Calculated properties

InSb (F-43m) at a substitutional Sn doping level of 9.0×10²⁰ cm⁻³ (In-site dopant fraction x = 6.25%) (periodic array of neutral dopants, at the undoped r2SCAN+rVV10 lattice, no spin-orbit coupling) was studied in LAK on r2SCAN geometries (remark: not checked against measurements), where its fraction of spectral weight remaining in the unfolded band at the Fermi surface (FS) equals 66 %, its Sn contribution to the band at the Fermi level equals 12 % and its pre-doping band weight on the replaced atom at E<sub>F</sub> equals 3.2 %.